r2SCAN+rVV10 predicts that Zr3Ti3W4Se17S3 (P3) has a heat of formation of -1.12 eV atom⁻¹.

DFT (r2SCAN) gives MnAsO4 (P21/c, no. 14) a heat of formation of -1.65 eV atom⁻¹.

r2SCAN+rVV10 predicts that GaAl3Te6 (P1) has a heat of formation of -0.48 eV atom⁻¹.

DFT-PBEsol gives Pt2AgHg2 (I4/mmm, no. 139) a heat of formation of 0.05 eV atom⁻¹.

DFT (r2SCAN) gives γ-Ca2GeO4 a heat of formation of -2.80 eV atom⁻¹.

r2SCAN+U predicts that Sr12Fe7WO28 (P4mm, no. 99) has a heat of formation of -2.51 eV atom⁻¹.

DFT (r2SCAN) gives Ba3MgSi2O8 (P-3m1, no. 164) a heat of formation of -3.22 eV atom⁻¹.

DFT (r2SCAN) gives Fe4Ni5Pt3 (Pmmm, no. 47) a heat of formation of -0.23 eV atom⁻¹.

DFT (r2SCAN) gives Pt2Hf7N6 (P-3m1) a heat of formation of -1.64 eV atom⁻¹.

DFT (r2SCAN) predicts that Ag6GaGe9As12 (I-4, no. 82) has a heat of formation of -0.04 eV atom⁻¹.

DFT (r2SCAN) gives TaReO6 (P21, no. 4) a heat of formation of -2.27 eV atom⁻¹.

r2SCAN+rVV10 gives EuIn31As31S (R3m) a heat of formation of -0.39 eV atom⁻¹.